Simulation summary

| formula | case | theory | remark | Cl 2p3/2 binding energy shift relative to Cl bonded to Si in gas-phase SiCl4 [eV] | initial-state contribution to the chlorine 2p3/2 chemical shift from chlorine bonded to silicon in SiCl4 vapour [eV] | final-state term of ΔBE(Cl 2p3/2) vs. gas-phase SiCl4 (reference Cl bonded to Si) [eV] |
|---|---|---|---|---|---|---|
| SiO2(101) (α-cristobalite, single SiOH: 4.9 nm⁻²) | Cl atom (in Cl2Si; bonded to Si; accepting an H bond from O; one of 2 alike) of the adsorbed product of the step O-H* + O-SiCl3* → (O)2SiCl2* + HCl (earlier: SiCl4 binds at O-H and loses Cl as HCl), coverage 0.61 per nm² | r2SCAN ΔSCF on r2SCAN+rVV10 geometries | not checked against measurements; the product may have lower forms | -0.26 | 0.29 | -0.55 |